| compound | space group | case | theory | remark | result |
|---|---|---|---|---|---|
| Mn1 Rh1 Te1 | F-43m, cubic | (110) facet, t_film = 4.3 Å | WC | doubtful: it includes the strain energy of another functional's geometry | surface formation energy 1.12 J/m² |
| Hf3PtSe8 | C2/m | sheet, 1 layer | r²SCAN+D3(BJ) | - | formation energy from the elements -1.15 eV/atom |